First-principles data

We ran r2SCAN+rVV10 on Cs2Rb3CuSb2 (R-3m) and found that its mean Bader charge on cesium atoms is 0.66 e, its mean Bader charge on rubidium atoms is 0.70 e, its mean Bader charge on copper atoms is -0.32 e and its mean Bader charge on antimony atoms is -1.55 e.